elementary step CH3N* → CH3* + N* at the Al/Ru-terminated (110) surface of RuAl / harmonic transition-state theory on r2SCAN+rVV10//rev-vdW-DF2 (remark: the same calculation in rev-vdW-DF2 missed its lab check on barriers; the slab's lower magnetic state isn't used) / log10 of the rate constant of the forward reaction in s⁻¹ at 200 °C -3.0 / log10 of the rate constant of the forward reaction in s⁻¹ at 300 °C -0.2 / log10 of the rate constant of the forward reaction in s⁻¹ at 400 °C 1.8 / lg(k_rev/s⁻¹) at 300 °C, site-normalised, unit coverages -1.7
loss of one O atom from adsorbed CCHCHCHCO to the Ir(100) surface, leaving CCHCHCHC* and O* / harmonic transition-state theory on RPBE//rev-vdW-DF2 / log10 of the rate constant of the forward reaction in s⁻¹ at 200 °C 5.1 / log10 of the rate constant of the forward reaction in s⁻¹ at 300 °C 6.4 / log10 of the rate constant of the forward reaction in s⁻¹ at 400 °C 7.4 / lg(k_rev/s⁻¹) at 300 °C, site-normalised, unit coverages 8.1
*Hf(NH)I + *H → *Hf(NH) + *HI on the mixed Hf/N-terminated HfN(100) surface / harmonic transition-state theory on r2SCAN+rVV10//rev-vdW-DF2 (remark: the same calculation in rev-vdW-DF2 missed its lab check on barriers; freeing the products takes more than this barrier; probably too high; only an estimate, as no saddle converged; a reactant or product has no intact minimum) / log10 k_fwd (s⁻¹ per site, unit coverages) at 200 °C -24.1 / log10 k_fwd (s⁻¹ per site, unit coverages) at 300 °C -17.3 / log10 k_fwd (s⁻¹ per site, unit coverages) at 400 °C -12.5
MoF6(a) → MoF5(a) + F(a) on the Mo(110) surface with a preadsorbed boron density of 23.2 atoms/nm², 1.12 nm² cell / harmonic transition-state theory on optB88-vdW//rev-vdW-DF2 (remark: the same calculation in rev-vdW-DF2 missed its lab check on clean surfaces' barriers; only an estimate, as no saddle converged) / log10 of the rate constant of the forward reaction in s⁻¹ at 200 °C 10.9 / log10 of the rate constant of the forward reaction in s⁻¹ at 300 °C 11.3 / log10 of the rate constant of the forward reaction in s⁻¹ at 400 °C 11.5 / log10 of the fraction of gas-phase collisions with the surface that lead to reaction at 300 °C 0.0